hcp zinc, r2SCAN structure
functional: r2SCAN + Boltzmann transport with a constant mean free path
remark: this method missed its lab check
apparent carrier density from the size of the mean Hall coefficient at 295 K: 4.15 ×10²² cm⁻³
Hall mobility at 295 K per nm of mean free path: 1.59 cm²/(V s)